Computed values

| compound | case | theory | remark | s contribution to the local spin moment in the PAW sphere [electrons] | p spin population ρp inside the atom's PAW sphere [electrons] | d spin density integrated over the atom's PAW sphere [electrons] |
|---|---|---|---|---|---|---|
| melt-quenched amorphous InGaZnO4 (quench rate 270 K/ps) | In atom (neighbours O at 2.02, 2.08, 2.10, 2.27 and 2.35 Å; nearest metal In at 3.28 Å; 6.81 Å from the defect) at an O vacancy holding one H (charge 0; as H on metal; the missing O was bonded to 2 In and 1 Zn; nearest metals In at 1.8 Å, In at 2.0 Å, In at 2.6 Å, Ga at 3.2 Å and Ga at 3.3 Å) | r²SCAN | a learned potential made the glass; this form is never the stable one in HSE06 | 0.002 | 0.001 | 0.000 |